First-principles data

B8 BeS
functional: HSE06, of the electrons alone, at long wavelengths
birefringence: 0.100
index of refraction: 2.841

LiRuO3 (R3c, rhombohedral)
functional: HSE06, on the structure from r²SCAN, of the electrons alone, at long wavelengths
birefringence: 0.273
index of refraction: 3.424